First-principles data

Ca2Pd3Ag14 (R-3m) | r²SCAN | shear modulus 30 GPa | Young's modulus 80 GPa
TaWCN (Pmm2, orthorhombic), isolated Cu solute atom | r²SCAN | heat of solution of Cu 2.98 eV | heat of solution of Cu at saturation 2.98 eV | change of volume by one atom of Cu -1.8 Å³ | excess of the heat at saturation over that from the element 0.00 eV
Sc7Ti22TaW3N33 (Cm, monoclinic), v_N (q = 0) center | r²SCAN | change of the net moment by a vacancy 0.00 μB
Ti5CuSb3 (P6_3/mcm, hexagonal), face: (0 0 1) | r²SCAN | share of the equilibrium shape on {0001} 4 %
Cu2ZnIn2S5 (Cm, monoclinic) | HSE | calculated least direct gap 1.19 eV | calculated band gap with spin-orbit coupling 1.19 eV | density 4.55 g/cm³ | energy above competing phases 12 meV/atom
Zr5CoRhIn (P4/mmm) | r²SCAN | volume 19.8 Å³/atom
ZrVN (P4/nmm, tetragonal) | r²SCAN | volume 12.7 Å³/atom
Y3SiN4H (I4/mcm) | r²SCAN | calculated band gap 2.08 eV
Sc3TaMo4O20 (P-1, triclinic) | r2SCAN+U | calculated band gap 1.58 eV
AcBiO2Te (Cmcm, orthorhombic) | HSE | calculated least direct gap 1.87 eV
Mg4Al6O12Se (I-43m, cubic) | r²SCAN | volume 13.8 Å³/atom
AgAlF6 (R-3, rhombohedral) | r2SCAN+rVV10 | density 4.53 g/cm³ | energy above competing phases 52 meV/atom | cohesive energy 4.02 eV/atom
Mo5SiAs2 (I4/mcm, tetragonal) | r²SCAN | density 9.26 g/cm³ | energy above competing phases 166 meV/atom | cohesive energy 4.98 eV/atom | states at Fermi level 0.99 per eV per atom
AgPt2Se3 (P-3m1) | G0W0 from r2SCAN (with r2SCAN's spin-orbit coupling added) | calculated least direct gap by G0W0 with spin-orbit coupling 0.36 eV | calculated excess of the least direct gap over the band gap by G0W0 with spin-orbit coupling 0.15 eV
ZnW2O6 (Pmn2_1, orthorhombic) | r2SCAN+U | volume 11.6 Å³/atom
Th3Cu3Sb4 (I-43d, cubic) | r²SCAN | volume 23.2 Å³/atom